Computed values

crystal & symmetry & functional & electron effective mass [electron masses] \\
\hline
S5SiY2 & P2_1/c & DFT-r2SCAN & 1.30 \\
I6OSr4 & P6_3mc & r2SCAN+rVV10 & 0.92 \\